Task: estimate the EV93 result for Ag2ZnSnS2Se2 (Fmm2, No. 42) (remark: doubtful).
Answer: direction-averaged hole mass m_h (harmonic mean) 0.268 m_e

Task: estimate the AM05 result for PbMgSSe (P-4m2).
Answer: direction-averaged hole mass m_h (harmonic mean) 0.522 m_e

Q: What does PBEsol+D3(BJ) give for calcium aluminum telluride (CaAl2Te4) (I422, No. 97)?
A: The direction-averaged hole mass m_h (harmonic mean) is 0.258 m_e.

Q: What does r²SCAN+D4 give for SrP2O6 (P-31m, No. 162) (remark: doubtful)?
A: The direction-averaged hole mass m_h (harmonic mean) is 5.497 m_e.

Task: estimate the r²SCAN+rVV10+SOC result for potassium palladium platinum telluride (K2Pd2PtTe4) (C2/m, No. 12).
Answer: direction-averaged hole mass m_h (harmonic mean) 0.543 m_e

Q: What does r²SCAN+D3(BJ) give for CdMgSSe (Pm, No. 6)?
A: The direction-averaged hole mass m_h (harmonic mean) is 0.515 m_e and the maximum zone-centre vibrational frequency of the computational cell is 341.2 cm^-1.

Task: estimate the r²SCAN+D3(BJ)-ATM result for MgAs4O8 (P-1, No. 2) (remark: doubtful).
Answer: direction-averaged hole mass m_h (harmonic mean) 1.526 m_e

Task: estimate the r²SCAN+rVV10 result for AuVO3 (R-3).
Answer: direction-averaged hole mass m_h (harmonic mean) 1.695 m_e

Q: What does optB86b-vdW give for AlGa3SnAs2Se (Cm, No. 8) (remark: doubtful)?
A: The direction-averaged hole mass m_h (harmonic mean) is 0.205 m_e.

Q: What does r2SCAN meta-GGA give for K2Sn2Se5S (P1, No. 1)?
A: The direction-averaged hole mass m_h (harmonic mean) is 1.354 m_e, the maximum zone-centre vibrational frequency of the computational cell is 347.0 cm^-1 and the alloy formation enthalpy from the P-1 parent compounds KSnS3 and KSnSe3 is 9.389 meV/atom.

Task: estimate the r²SCAN+D3(BJ) result for PtClBr3 (Cc, No. 9).
Answer: direction-averaged hole mass m_h (harmonic mean) 1.755 m_e

Task: estimate the vdW-DF3-opt2 result for Ba4N2HBr (R-3m, No. 166).
Answer: direction-averaged hole mass m_h (harmonic mean) 1.423 m_e

Q: What does DFT (PBEsol) give for Be2STe (I-42d)?
A: The direction-averaged hole mass m_h (harmonic mean) is 0.527 m_e, the G_VRH is 51.84 GPa, the VRH Young's modulus is 126.6 GPa, the C11 is 125.4 GPa and the C12 is 49.50 GPa.

Task: estimate the DFT-LDA result for Cd2Mg4SOTe4 (C2, No. 5) (remark: doubtful).
Answer: direction-averaged hole mass m_h (harmonic mean) 0.312 m_e

Q: What does r²SCAN+rVV10 give for In3Al4P3As4 (R3m, No. 160)?
A: The direction-averaged hole mass m_h (harmonic mean) is 0.261 m_e.

Q: What does HISS give for LaBr2I (Cmcm) (remark: doubtful: it relaxed to a cell whose proportions differ from the given one's by over 8%)?
A: The direction-averaged hole mass m_h (harmonic mean) is 0.937 m_e, the G_VRH is 6.71 GPa, the VRH Young's modulus is 16.55 GPa, the ν_H is 0.234, the polycrystalline longitudinal elastic wave velocity v_l is 1.991 km s⁻¹ and the transverse wave speed c_T in a polycrystalline solid is 1.173 km s⁻¹.